Calculated properties

According to r²SCAN+U+rVV10, N₂O₇Ti (Fdd2) has a density of 2.82 g/cm³ and an energy above competing phases of 73 meV/atom.
At the r²SCAN+rVV10 level, ThTe4 (P4/nbm) shows a density of 7.03 g/cm³, an energy above competing phases of 62 meV/atom and a cohesive energy of 4.12 eV/atom.
According to r²SCAN, Al₂Be₃P₄ (I4̄2m) has a density of 2.31 g/cm³, an energy above competing phases of 62 meV/atom and a cohesive energy of 4.02 eV/atom.
At the r²SCAN level, C₃Pt₂V₄ (P3̄m1) shows a density of 10.70 g/cm³, an energy above competing phases of 36 meV/atom, a cohesive energy of 6.45 eV/atom and a states at Fermi level of 0.53 per eV per atom.